gaseous GaCl2(NH2), name: amidodichlorogallium by G0W0@ωB97X-D3(BJ)//ωB97X-D3(BJ) (remark: not checked against measurements) => negative of the energy of occupied level 14 relative to vacuum, counted from the highest, degenerate levels grouped 28.1 eV
α-cristobalite SiO2(101) with 4.9 NH2 per nm², etch step (*O)SiF3 + H2O(g) → *OH + SiF3(OH)(g) (H2O breaking the last Si-O back bond; once the site has reacted with 2 HF), 1.63 nm² cell by HSE06-D3(BJ)//r2SCAN+rVV10 with a ωB97M-V cluster correction (remark: r2SCAN+rVV10 missed its lab check on barriers; the surface is metastable, as it has a lower form) => activation energy from the adsorbed state 1.37 eV, ΔE‡ measured from the separated reactants 0.82 eV, transition-state energy relative to the adsorbed products 1.09 eV, ΔE$_{overall}$ (maximum of later-state minus earlier-state energy, incl. desorption) 1.37 eV